First-principles data

Q: What does GGA-PBEsol give for the Cd3STe2 (11-20) surface (P3m1) (thickness t = 6.6 Å)?
A: The ionization energy is 5.4 eV.

Q: What does WC give for the scheelite lutetium phosphate (001) surface (thickness t = 5.5 Å)?
A: The ionization energy is 7.1 eV.

Task: estimate the HSE result for the ScNaCs2H6 (110) surface (Fm-3m) (thickness t = 12.5 Å).
Answer: ionization energy 5.6 eV

Task: estimate the TASK result for the (100) surface of HgZn4S3Se2 (Imm2) (7.9 Å film).
Answer: ionization energy 5.9 eV

Q: What does HSE give for the (010) surface of ZnGePAs (Cc) (7.8 Å film)?
A: The ionization energy is 5.6 eV.

Q: What does TASK give for the (001) surface of tolovkite (IrSbS) (P213) (9.0 Å film)?
A: The ionization energy is 4.9 eV.

Q: What does HSE give for the (100) surface of Pb4S3Se (Pmmn) (8.4 Å film)?
A: The ionization energy is 4.9 eV.

Task: estimate the r2SCAN+D4 result for a nanosheet of AlGaSe3 (Cmc21) (1-layer).
Answer: ionization energy 6.4 eV